* amorphous In-Ga-Zn oxide (In:Ga:Zn = 4:1:1), O atom (neighbours Ga at 1.94 Å (which has 5 O), Zn at 2.05 Å (4 O), In at 2.21 Å (5 O), In at 2.23 Å (6 O); 2.57 Å from the defect) at an O vacancy (charge +2; the missing O was bonded to 3 In and 1 Zn; nearest metals Zn at 2.1 Å, In at 2.4 Å, In at 2.7 Å, In at 2.8 Å and Ga at 3.2 Å): r2SCAN (remark: not checked against measurements; a learned potential made the glass; includes a lasting rearrangement of the glass; without the cell's charged background, about 0.2 eV higher per unit of positive charge; with the core hole its sign may differ) initial-state contribution to the O 1s binding energy shift from the average over O atoms in the defect-free film 0.77 eV, initial-state chemical shift of the O 1s XPS binding energy from the same atom's defect-free value 0.58 eV
* reaction C2H6* → 2 CH3* on Si-terminated C49-TiSi2(021) (axes a < c < b): rev-vdW-DF2 (remark: not checked against measurements) reaction energy E<sub>rxn</sub>, non-interacting separate adsorbates -1.00 eV
* gas-phase dissociative ionization e⁻ + SnCl2(NHMe2) → SnCl(NHMe2)⁺ + Cl + 2 e⁻: ωB97M-V//ωB97X-D3(BJ) (remark: not checked against measurements) thermodynamic energy threshold E<sub>thr</sub> at 0 K 10.17 eV
* amorphous SiO<sub>2</sub> with 4.1×10¹⁴ OH/cm², reaction [C4H9O3P]H* + HfCl4 → [C4H9O3P]HfCl3* + HCl at a full inhibitor layer of butylphosphonic acid (bound by BuPO3H2 + OH* → PC4H10O3* + H2O; 3.4 per nm²), 10 Pa gas pressure, 1.45 nm² cell: transition-state theory on r2SCAN+rVV10 (remark: not checked against measurements; a chelated product may be lower; an unconfirmed saddle; one patch of a glass that a learned potential made; the separated products may be too high; the slab has a lower form; with estimated vibrations) log10(net TOF / s⁻¹) at 150 °C, without competing reactions 1.4, log10(net TOF / s⁻¹) at 250 °C, without competing reactions 3.8, log10(net TOF / s⁻¹) at 350 °C, without competing reactions 4.1